fluorinated ($\bar{1}$11) surface of monoclinic HfO$_2$ with 18.3 F atoms per nm², surface Hf atom (bonded to 3 O and 4 F, and to Cl of the adsorbate; 2.0 Å below the adsorbate-free surface's top heavy atom) beside intact adsorbed ZrCl4, adsorption density 0.76 nm⁻² by PBEsol ΔSCF on r2SCAN+rVV10 geometries (remark: its lab check passed, but had no case like this; the surface is metastable, as it has a lower form; partly dissociated, with a bond stretched by over 18%; less sure, as electrons probably drifted into a level that the hole pulls down; less sure for a transition metal in a compound) → Hf 4f7/2 binding energy shift relative to the substrate peak 0.93 eV